Crystal	Symmetry	System	Method	Remark	Work function [eV]
Ni3GeTe2	P63/mmc	sheet, 1 layer	rMS-RPBEl	-	4.2
Ta6W5Mo(010) surface	Immm, no. 71	20.4 Å film	r²SCAN	-	4.9
BaPt2AsSb(010) surface	P21/m, no. 11	4.6 Å film	WC	-	3.4
Ta5RhPt4(110) surface	P4/mmm, no. 123	7.9 Å film	PBEsol	-	4.7
Ti2W3	-	(0001)-cut slab, about 9 Å thick ({111} on the underlying cubic axes), with Ge for the outermost Ti	v2-sregTM	-	5.0
TaIrSi(110) surface	Pnma, no. 62	4.9 Å film	PBEsol	-	4.6
Ta3W2Mo2(010) surface	P-1, no. 2	11.9 Å film	r²SCAN	-	4.2
NiCuAl	Cmcm	(001) surface, 5.7 Å film	r²SCAN	-	4.8
CaMg5Sn6(010) surface	C2/m, no. 12	7.2 Å film	PBEsol	-	4.0
TiRuAgAl(100) surface	I-4m2, no. 119	5.6 Å film	HSEsol	-	4.5
Fe2Co3Pt4(001) surface	C2/m, no. 12	22.5 Å film	PBEsol	-	4.6
Sc3NiAl3Si2	P-62m	(10-10) surface, 17.0 Å film	r²SCAN	-	3.4
Nb2CSSe	-	neutral S vacancy in a sheet, 35-atom cell	MVS	doubtful	5.4
Ca2Pd6Ga	C2/m	(001) surface, 5.9 Å film	HSE06	-	4.8
UAs(110) surface	Pm-3m, no. 221	14.6 Å film	r2SCAN+SOC	-	3.7
Sc2PBi(11-20) surface	P63/mmc, no. 194	9.4 Å film	HSE06	-	4.1
IrCo2Al	-	(110)-cut slab, about 7 Å thick, with Cu for the outermost Al	HSE06	doubtful	4.6
Mn3Pt(111) surface	Pm-3m, no. 221	4.1 Å film	PBEsol	-	5.3
CaCu3(11-20) surface	R-3m, no. 166	8.2 Å film	MVS	-	3.7
CaLaZnIn(110) surface	F-43m, no. 216	10.7 Å film	PBEsol	-	3.3
Pd3In2As(100) surface	Cmc21, no. 36	5.8 Å film	r²SCAN	doubtful: the cells may differ in a second way, such as a distortion that only some of them made, so their differences needn't come from the stated change	4.5
RhCu5(010) surface	C2/m, no. 12	7.3 Å film	r²SCAN	-	4.7
BeZnGe2As4(100) surface	I-42m, no. 121	11.1 Å film	r²SCAN	-	4.6
Rb2NbF2Br4(110) surface	C2/m, no. 12	11.9 Å film	PBEsol	doubtful: a missing or small moment may come from starting with too little spin, or none	4.0